According to r2SCAN+rVV10, monolayer arsenene on PdTe2 has an unrelaxed separation energy per unit area of 0.251 J m-2, a vertical separation d_z at the interface of 3.42 Å, a WF of the contact of 4.81 eV and a ΔE_vac on adding the sheet of -0.233 eV.